Simulation summary

In impurity at the Sigma 11 (332) symmetric tilt boundary about [1-10] in fcc Cu, solute on the Cu site 1.1 Å away from the interface plane, boundary area of 1.20 nm² per solute atom by r2SCAN (remark: this method missed its lab check) -> energy of the segregated solute minus that of the solute on a substitutional site in bulk Cu -0.41 eV